trigonal AlN2Y (space group #156), -1% biaxial strain in the (0001) plane by HSE06@PBE => calculated E_g (direct) 3.795 eV